[r²SCAN] La2RuIr3 [P6_3/mmc, no. 194], (10-10) surface plane, 14.1 Å thick layer: work function φ = 2.7 eV